First-principles data

Ga4B2As3Sb3 (P3m1), +1.5% biaxial strain in the (0001) plane, other dimensions held; N12; lowest optical phonon frequency at Γ (imaginary shown as negative) 36.59 cm^-1
AuAg (P-6m2); HSE12s; lowest optical phonon frequency at Γ (imaginary shown as negative) 102.0 cm^-1
Ra2LaBiO6 (R-3); PBEsol; lowest optical phonon frequency at Γ (imaginary shown as negative) 20.42 cm^-1; mean clamped-ion dielectric constant 5.037; zero-frequency electronic refractive index (directional average) 2.244; linear birefringence (e-ray index minus o-ray index) -0.021
CrTiCN (R3m), under an applied pressure of 7.5 GPa; PET-OMat-S (machine-learned potential); lowest optical phonon frequency at Γ (imaginary shown as negative) 143.0 cm^-1